Simulation summary

PdAgSn4 [P4/mmm] by rev-vdW-DF2 -> electronic DOS in a window of about ±0.2 eV centered on the Fermi energy 0.406 states/eV per atom
hexagonal VSe2 (vanadium diselenide) [P63/mmc], neutral point defect Vac_V (site 1 of 2), V-rich limit, 36-atom supercell by rVV10 -> ΔEf 3.29 eV
rhombohedral Ti2PSe2 [R-3m], atomically thin sheet, 2 ML by r2SCAN+D3(BJ) -> electronic DOS in a window of about ±0.2 eV centered on the Fermi energy 0.389 states/eV per atom
hexagonal ordered Zr0.5Ti0.5As (11-20) [P63mc], 9.2 Å thin film by HSE06 -> electronic DOS in a window of about ±0.2 eV centered on the Fermi energy 0.473 states/eV per atom
rhombohedral NbMo7 [R-3m], neutral point defect V_Nb, calculated in a cell of 32 atoms by r2SCAN -> mean outward relaxation of the nearest neighbours around the defect -0.040 Å, max. displacement of host atoms 0.090 Å
cubic Ag4TeO4S [P213], point defect Fe_Ag (6-fold site), 1-in-16 replacement by PBEsol+SOC (remark: doubtful: the moment doesn't fit the electron count, so bands are partly filled on this k-mesh) -> net spin magnetization integrated over the cell 3.249 Bohr magnetons, maximum local spin moment 3.049 Bohr magnetons, largest orbital moment magnitude on any atom 0.129 Bohr magnetons
trigonal HfMn8Al3 [P3m1], point defect Zn_Al (next to 3 Al, 1 Hf and 12 Mn), 1-in-9 replacement by r2SCAN (remark: doubtful: the cells may be in different spin or electronic states, so their differences needn't come from the stated change) -> electronic DOS in a window of about ±0.4 eV centered on the Fermi energy 0.775 states/eV per atom, spin polarization near EF -14.72 %, net spin magnetization integrated over the cell 21.1 Bohr magnetons, maximum local spin moment 3.345 Bohr magnetons
beta-PbO2 [P42/mnm], W substituting for Pb, 1 in 8 by r2SCAN -> unit-cell parameter a 4.981 Å, length of lattice vector c 3.416 Å, avg. dopant–NN distance (6 neighbors) 1.941 Å, volume change per atom 0.172 %